| Crystal | Space group | Case | Functional | Remark | Result | experiment |
|---|---|---|---|---|---|---|
| Ta(110) on Sr-ended SrZrO3(010) (orthorhombic perovskite structure) | - | - | r2SCAN+rVV10 | - | interfacial separation 2.44 angstrom | - |
| tetragonal HgCdTe$_2$(100) [zincblende (110)] on a cubic Si(100) substrate, fit 4 | - | - | r2SCAN+rVV10 | - | work of separation 1.34 J/m2; minimum atom–atom distance between film and substrate 2.43 angstrom; dipole potential step across the interface -0.339 eV | - |
| vertical YOI/HfSSe heterostructure of monolayers | - | - | r2SCAN+rVV10 | - | binding energy between the layers 12.0 meV/Å^2; interlayer spacing 3.65 angstrom; interlayer dipole step -0.0945 eV | - |
| tetragonal Bi$_2$O$_2$Se(112)/monoclinic ScAl$_3$N$_4$(010) [wurtzite (11-20)] interface | - | - | r2SCAN+rVV10 with HSE06 band edges | - | valence band step from ScAl$_3$N$_4$ to Bi$_2$O$_2$Se 0.806 eV; conduction band step from ScAl$_3$N$_4$ to Bi$_2$O$_2$Se -3.29 eV | - |
| vertical PtS$_2$/HfNI heterostructure of monolayers | - | - | r2SCAN+rVV10 | - | binding energy between the layers 15.1 meV/Å^2; interlayer spacing 3.57 angstrom; interlayer dipole step 0.141 eV | - |
| monolayer PbI2 on As(0001) | - | - | r2SCAN+rVV10 | - | rigid work of separation 0.185 J/m2; interfacial spacing 3.56 angstrom; WF of the contact 4.47 eV; sheet-induced vacuum level shift -0.134 eV | - |
| monolayer GaSe on Sc(0001) | - | - | r2SCAN+rVV10 | the sheet didn't stay whole | rigid work of separation 4.68 J/m2; interfacial spacing 1.98 angstrom; WF of the contact 3.69 eV; sheet-induced vacuum level shift 1.18 eV | - |
| SrIn | Pm-3m | - | r2SCAN | - | bulk modulus B$_0$ 31 GPa | - |
| perovskite SrBiO$_3$(011)/4H SiC(0001)A interface, fit 2 | - | - | r2SCAN+rVV10 with HSE06 band edges | - | valence band step from SiC to SrBiO$_3$ 0.205 eV; conduction band step from SiC to SrBiO$_3$ -1.85 eV | - |
| interface of In$_x$Al$_{1-x}$N (x = 0.125) with Al$_x$Ga$_{1-x}$N (x = 0.3125), (0001) orientation, at the in-plane lattice constant of AlN | - | - | HSE06 + spin-orbit coupling | - | conduction band step from In$_{0.125}$Al$_{0.875}$N to Al$_{0.3125}$Ga$_{0.6875}$N -0.215 eV; theoretical band gap E$_g$ of In$_{0.125}$Al$_{0.875}$N 4.46 eV; theoretical band gap E$_g$ of Al$_{0.3125}$Ga$_{0.6875}$N 3.97 eV | - |
| In0.125Al0.875Sb/In0.375Al0.625As on AlAs0.3125Sb0.6875(001) | - | - | HSE06 + spin-orbit coupling | - | conduction band step from In$_{0.125}$Al$_{0.875}$Sb to In$_{0.375}$Al$_{0.625}$As -0.455 eV; valence band step from In$_{0.375}$Al$_{0.625}$As to In$_{0.125}$Al$_{0.875}$Sb 0.610 eV; theoretical band gap E$_g$ of In$_{0.125}$Al$_{0.875}$Sb 1.19 eV; theoretical band gap E$_g$ of In$_{0.375}$Al$_{0.625}$As 1.35 eV | - |
| Pm2YSi2 | P4/mbm | (110) surface | r2SCAN | - | work function Φ 2.79 eV | - |
| bcc Li(100) on a β-Mn-type Mo$_3$Al$_2$C(100) substrate | - | - | r2SCAN+rVV10 | - | work of separation 2.38 J/m2; minimum atom–atom distance between film and substrate 2.04 angstrom; ΔΦ (Li relative to Mo$_3$Al$_2$C) -1.23 eV | - |
| body-centered tetragonal In(101) on a fcc Co(111) substrate | - | - | r2SCAN+rVV10 | - | work of separation 2.50 J/m2; minimum atom–atom distance between film and substrate 2.56 angstrom; ΔΦ (In relative to Co) -1.17 eV | - |
| zinc-blende BeTe(110) on an orthorhombic HfGeTe$_4$(010) substrate, fit 2 | - | - | r2SCAN+rVV10 | - | work of separation 0.139 J/m2; minimum atom–atom distance between film and substrate 3.70 angstrom; dipole potential step across the interface -0.0712 eV | - |
| tetragonal BaO$_2$(001) on a tetragonal SrTiN$_2$(001) substrate | - | - | r2SCAN+rVV10 | - | work of separation 1.27 J/m2; minimum atom–atom distance between film and substrate 2.34 angstrom; dipole potential step across the interface 0.595 eV | - |
| KCl(001) (rock salt type)/Tl(0001) interface | - | - | r2SCAN+rVV10 | - | interfacial separation 3.48 angstrom | - |
| cubic TiN(100) on a monoclinic Bi$_2$Se$_3$O$_{10}$(11$\bar{1}$) substrate | - | - | r2SCAN+rVV10 | this method failed a lab check: work of separation | work of separation 1.18 J/m2 | - |
| hexagonal Hf(0001) on a rhombohedral NiBr$_2$(0001) substrate | - | - | r2SCAN+rVV10 | this method failed a lab check: work of separation | work of separation 1.38 J/m2 | - |
| orthorhombic Hf$_3$AlN(001) on a η′-Cu$_6$Sn$_5$(110) substrate | - | - | r2SCAN+rVV10 | - | work of separation 2.74 J/m2; minimum atom–atom distance between film and substrate 2.39 angstrom; ΔΦ (Hf$_3$AlN relative to Cu$_6$Sn$_5$) -0.437 eV | - |
| Mn$_4$FeGa$_3$ | No. 162 | - | r2SCAN | - | D$_{calc}$ 7.11 g/cm3; energy above the convex hull of competing phases 17 meV atom⁻¹; E$_{coh}$ 3.44 eV per atom; DOS at the Fermi level 0.58 per eV per atom | - |
| β-Ga2O3/β-In0.25Ga1.75O3 on β-AlIn0.5Ga0.5O3(010) | - | - | a dielectric-dependent hybrid + spin-orbit coupling | this method failed a lab check: barrier for holes | valence band step from β-In$_{0.25}$Ga$_{1.75}$O$_3$ to β-Ga$_2$O$_3$ 0.0462 eV | - |
| α-Ta(110)/tetragonal Tb$_2$O$_2$Te(102) interface, fit 2 | - | - | r2SCAN+rVV10 with HSE06 band edges | this method failed a lab check: a barrier's change between two metals on one substrate; 4f levels left out | φ$_{Bn}$ 0.533 eV; φ$_{Bp}$ 1.23 eV | - |
| Cr/ZnS(110) Schottky junction | - | - | r2SCAN | - | interfacial energy 1.71 J/m2 | - |
| L12 VRh$_3$(100) on an orthorhombic Sr$_2$Ta$_2$O$_7$(010) substrate | - | - | r2SCAN+rVV10 | this method failed a lab check: work of separation | work of separation 1.27 J/m2 | - |
| vertical SnS$_2$/WTeSe heterostructure of monolayers | - | - | HSE06 with r2SCAN's spin-orbit shift | - | theoretical band gap E$_g$ of WTeSe 1.49 eV; theoretical band gap E$_g$ of SnS$_2$ 2.46 eV | - |
| tetragonal HfO$_2$(001)/cubic GaAs(100) interface | - | - | r2SCAN+rVV10 with HSE06 band edges | - | valence band step from GaAs to HfO$_2$ -4.62 eV; conduction band step from GaAs to HfO$_2$ 0.381 eV | the interface of HfO2 with GaAs: valence band offset = 2 eV (GaAs's edge is the higher, approximate value, photoemission), conduction band offset = 1.9 eV (in size) |
| D03 Fe$_3$Si(111) on a trigonal AgScSe$_2$(0001) substrate | - | - | r2SCAN+rVV10 | this method failed a lab check: work of separation | work of separation 2.32 J/m2 | - |
| Ta3In | P4/mmm | - | r2SCAN+rVV10 | - | V/N 18.5 Å^3/atom | - |
| Pm-3n Nb3Sn(100) on Pnna GeAsSe(001) | - | - | r2SCAN+rVV10 | this method failed a lab check: work of separation | work of separation 2.64 J/m2 | - |
| Pm-3m TiRu(111) on C2/c YNbO4(010) | - | - | r2SCAN+rVV10 | this method failed a lab check: work of separation | work of separation 1.77 J/m2 | - |
| α-Mg$_3$Sb$_2$(0001)/trigonal SnSe$_2$(0001) interface | - | - | r2SCAN+rVV10 with HSE06 band edges | - | valence band step from SnSe$_2$ to Mg$_3$Sb$_2$ 1.36 eV; conduction band step from SnSe$_2$ to Mg$_3$Sb$_2$ 0.611 eV | - |